At the r²SCAN+rVV10 level, K2ZnTe2 in Ibam shows an incompressibility of 21 GPa.
According to r²SCAN, tetragonal Al2AsSb in No. 122 has a rigidity modulus of 38 GPa and a Young modulus of 96 GPa.